DFT results

When yttrium titanium oxide (Y3TiO6) (R3, rhombohedral) is calculated with SevenNet-l3i5 (machine-learned potential), the formation energy per atom is -3.28 eV per atom.

We ran SevenNet-l3i5 (machine-learned potential) on Al2InGaTe3Se (Immm, orthorhombic) and found that its formation energy per atom is -0.23 eV per atom.

We ran LDA on the Nb-W-Mo compound Nb2W3Mo2 (C2/m, monoclinic) and found that its formation energy per atom is -0.07 eV per atom.

When SnSiGe2 (P3m1, trigonal) is calculated with LDA, the formation energy per atom is 0.09 eV per atom.

We ran PBE on W3MoSe6Te2 (Pm, monoclinic) (remark: doubtful: it includes the strain energy of another functional's geometry) and found that its formation energy per atom is -0.43 eV per atom.

When titanium bismuth ruthenium oxide (TiBiRu2O6) (R3, rhombohedral) is calculated with PBE, the formation energy per atom is -1.35 eV per atom.

When a sheet of 4H-NbSe2 (P-6m2) (1 layer) is calculated with optB88-vdW (remark: doubtful: it includes the strain energy of another functional's geometry), the formation energy per atom is -0.79 eV per atom.

We ran PET-OMat-S+D3(BJ) (machine-learned potential) on CsPbBr2Cl (P4/mmm, tetragonal) and found that its formation energy per atom is -1.62 eV per atom.

When Al3InP2O10 (P1, triclinic) is calculated with PBE (remark: doubtful: it includes the strain energy of another functional's geometry), the formation energy per atom is -2.35 eV per atom.

When Mg3Ni20B6 (Fm-3m) is calculated with r²SCAN (remark: doubtful: it includes the strain energy of another functional's geometry), the formation energy per atom is -0.29 eV per atom.

We ran MACE-MPA-0+D3(BJ) (machine-learned potential) on a 2D slab of hafnium tin sulfide (HfSn4S10) (C2/m, monoclinic) (1 layer) and found that its formation energy per atom is -0.67 eV per atom.

We ran LDA on the Ag-Ni-Sn compound Ag5NiSn2 (Pmm2, orthorhombic) and found that its formation energy per atom is 0.00 eV per atom.

When CsGa3 (I-4m2) is calculated with PBE, the formation energy per atom is -0.16 eV per atom.

When the Zr-Ti compound ZrTi (C2/m, monoclinic) is calculated with PBEsol (remark: doubtful: it includes the strain energy of another functional's geometry), the formation energy per atom is 0.06 eV per atom.

We ran SevenNet-0 (machine-learned potential) on sodium tantalum niobium oxide (Na2TaNbO6) (R3, rhombohedral) and found that its formation energy per atom is -2.57 eV per atom.

When Co4Pt2TiNiAl8 (Imm2, orthorhombic) is calculated with WC (remark: doubtful: it includes the strain energy of another functional's geometry), the formation energy per atom is -0.62 eV per atom.